DFT results

We ran transition-state theory on optB88-vdW//r²SCAN+rVV10 (no better than guessing on published processes) on the initial uptake of tricarbonyl(trimethylenemethane)ruthenium with no inhibitor on Ru(0001) bearing a full H adlayer in fcc hollows versus amorphous SiO2 with 4.1 OH per nm² (gas-phase precursor at a pressure of 10 Pa) (remark: r2SCAN+rVV10 missed its lab check on sticking probabilities; first steps on ideal surfaces, not a film's selectivity; one patch of a glass that a learned potential made; the limits are for a further step that takes 1 s or no time; the reference surface relaxed to a lower form; the slab has a lower form; this approach missed its lab check on selectivity) and found that its lower limit of log10 of the uptake rate on H-precovered Ru divided by that on SiO2 at 250 °C is -11.5, its lower limit of log10 of the uptake rate on H-precovered Ru divided by that on SiO2 at 350 °C is -11.6, its upper bound of log₁₀(rA/rB) with A = H-covered Ru and B = SiO2 at 250 °C is -6.5 and its upper bound of log₁₀(rA/rB) with A = H-covered Ru and B = SiO2 at 350 °C is -3.3.